ωB97M-V//r2SCAN+rVV10 predicts that the reaction In(HCOO)2* + F* → In vacancy + InF(HCOO)2(g) at a top In atom (originally bonded to 3 O and 3 F) on fluorinated In2O3(111) surface of the bixbyite phase at a F coverage of 3.4 nm⁻² (surface unit cell of 1.78 nm²) (remark: not checked against measurements; a state may be metastable) has a desorption energy of the volatile etch product of 5.78 eV.
ωB97M-V//r2SCAN+rVV10 predicts that the reaction Al(CH3CN)* + 3 F* → Al vacancy + AlF3(CH3CN)(g) at a top Al atom (originally bonded to 3 O and 3 F) on fluorinated α-Al2O3(0001) with 15.3 F/nm² (surface unit cell of 1.37 nm²) (remark: not checked against measurements; a state may be metastable) has a desorption energy of the volatile etch product of 2.19 eV.
r2SCAN+rVV10 predicts that the reaction Ni(SMe2)2* + 2 Cl* → Ni vacancy + NiCl2(SMe2)2(g) at a top Ni atom (originally bonded to 5 Cl) on NiCl2(10-14) (surface unit cell of 1.44 nm²) (remark: not checked against measurements; another spin state is close in energy) has a desorption energy of the volatile etch product of 2.87 eV.
HSE06-D3(BJ)//r2SCAN+rVV10 gives the reaction Ga(acnac)* + 2 F* → Ga vacancy + GaF2(acnac)(g) (acnac = 4-iminopent-2-en-2-olate) at a top Ga atom (originally bonded to 3 F and 2 O) on fluorinated β-Ga2O3(010), with 11.6 F per nm² (1.37 nm² cell) (remark: not checked against measurements; the surface is metastable, as it has a lower form) a desorption energy of the volatile etch product of 4.61 eV.
RPBE//r2SCAN+rVV10 predicts that the reaction ZnBr* + F* → Zn vacancy + ZnFBr(g) at a top Zn atom (originally bonded to 5 F) on ZnF2(110) (surface unit cell of 1.65 nm²) (remark: not checked against measurements) has a desorption energy of the volatile etch product of 1.23 eV.
r2SCAN+rVV10 gives the reaction SnH* + 3 F* → Sn vacancy + SnHF3(g) at a top Sn atom (originally bonded to 6 F) on SnF4(001) (1.65 nm² cell) (remark: not checked against measurements; a state may be metastable) a desorption energy of the volatile etch product of 4.50 eV.
ωB97M-V//r2SCAN+rVV10 predicts that the reaction La(CO)2* + 3 Cl* → La vacancy + LaCl3(CO)2(g) at a top La atom (originally bonded to 8 Cl) on LaCl3(10-10) (surface unit cell of 1.96 nm²) (remark: not checked against measurements; a state may be metastable) has a desorption energy of the volatile etch product of 5.07 eV.
RPBE//r2SCAN+rVV10 gives the reaction MgI2* → Mg vacancy + MgI2(g) at a top Mg atom (originally bonded to 5 Cl) on MgCl2(10-14) (surface unit cell of 1.56 nm²) (remark: not checked against measurements) a desorption energy of the volatile etch product of 1.30 eV.
rev-vdW-DF2//r2SCAN+rVV10 predicts that the reaction ZnCl* + F* → Zn vacancy + ZnFCl(g) at a top Zn atom (originally bonded to 4 F and 1 O) on fluorinated wurtzite ZnO(10-10), with 11.9 F per nm² (1.34 nm² cell) (remark: not checked against measurements; the surface is metastable, as it has a lower form) has a desorption energy of the volatile etch product of 2.15 eV.
rev-vdW-DF2//r2SCAN+rVV10 gives the reaction Hf(CH3COO)2* + 2 F* → Hf vacancy + HfF2(CH3COO)2(g) at a top Hf atom (originally bonded to 6 F) on HfF4(100) (surface unit cell of 1.52 nm²) (remark: not checked against measurements) a desorption energy of the volatile etch product of 3.85 eV.
HSE06-D3(BJ)//r2SCAN+rVV10 predicts that the reaction Hf(SCH3)2* + 2 Cl* → Hf vacancy + HfCl2(SCH3)2(g) at a top Hf atom (originally bonded to 4 O and 3 Cl) on Cl-covered monoclinic HfO2(-111), 9.2 Cl atoms/nm² (surface unit cell of 1.31 nm²) (remark: not checked against measurements; includes the strain of a crowded layer; may include a rearrangement of the surface) has a desorption energy of the volatile etch product of 2.97 eV.
ωB97M-V//r2SCAN+rVV10 predicts that the reaction Al(acac)2* + F* → Al vacancy + AlF(acac)2(g) at a top Al atom (originally bonded to 5 F) on (11-20) surface of α-AlF3 (surface unit cell of 1.39 nm²) (remark: not checked against measurements; a state may be metastable) has a desorption energy of the volatile etch product of 4.93 eV.
RPBE//r2SCAN+rVV10 gives the reaction Co(CO)3* → Co(CO)3(g) at the added Co atom (originally bonded to 3 Co) on Co(0001) surface with an adatom (surface unit cell of 1.31 nm²) (remark: not checked against measurements; a state may be metastable) a desorption energy of the volatile etch product of 1.64 eV.
HSE06-D3(BJ)//r2SCAN+rVV10 gives the reaction La(NH3)2* + 3 F* → La vacancy + LaF3(NH3)2(g) at a top La atom (originally bonded to 9 F) on LaF3(0001) (surface unit cell of 1.33 nm²) (remark: not checked against measurements; a state may be metastable) a desorption energy of the volatile etch product of 5.12 eV.
RPBE//r2SCAN+rVV10 predicts that the reaction Hf(NMe2)4* → Hf vacancy + Hf(NMe2)4(g) at a top Hf atom (originally bonded to 6 F) on HfF4(100) (surface unit cell of 1.52 nm²) (remark: not checked against measurements) has a desorption energy of the volatile etch product of -0.20 eV.
RPBE//r2SCAN+rVV10 predicts that the reaction CuBr(PMe3)* → CuBr(PMe3)(g) at the added Cu atom (originally bonded to 3 Cu) on Cu(111) surface with an adatom (surface unit cell of 1.37 nm²) (remark: not checked against measurements) has a desorption energy of the volatile etch product of 0.48 eV.